Calculated properties

* gas-phase ion-pair formation e⁻ + ZrCpBr3 → ZrCpBr2⁺ + Br⁻ + e⁻: B2GP-PLYP-D3(BJ)//ωB97X-D3(BJ) (remark: not checked against measurements) thermochemical threshold energy at 0 K 7.73 eV
* BHCl* → BCl* + H* on Ru(0001): optB88-vdW//rev-vdW-DF2 (remark: the same calculation in rev-vdW-DF2 missed its lab check) activation barrier from the adsorbed reactant 0.01 eV
* Pt adsorbed on free-standing single-layer 2H-WSe$_2$: HSE06 (remark: not checked against measurements) binding energy of the free neutral atom to the sheet (positive if bound) 1.94 eV
* gas-phase reaction InMe2(OCH2CF3) → InMe2 + OCH2CF3: a collision-limit estimate on PBE0-D3(BJ) (remark: not checked against measurements) log10 of an upper bound on the high-pressure rate constant in s⁻¹ (200 °C) -17.9, log10 of an upper bound on the high-pressure rate constant in s⁻¹ (300 °C) -11.3, log10 of an upper bound on the high-pressure rate constant in s⁻¹ (400 °C) -6.6